CoBr2·2H2O (C2/m): theory against experiment

Density
- calculated, r2SCAN+U+rVV10: 3.48 g/cm³
- calculated, r2SCAN+rVV10: 3.53 g/cm³
- experiment: 3.388 g/cm³ (single crystal, 298 K, X-ray density, X-ray Weissenberg)

Curie-Weiss temperature
- calculated, r2SCAN+U+rVV10: 5.9 K
- experiment: 0 K